Simulation summary

Ga4Pt2RhBa in R-3m, Cu_Rh, 1 in 4
functional: BEEF-vdW
ΔE_sub: 0.95 eV

Ga4As3Bi in C2, Te_As (site 1 of 2), 1 in 18
functional: MS-PBEl
remark: doubtful: it includes the strain energy of another functional's geometry
ΔE_sub: 0.38 eV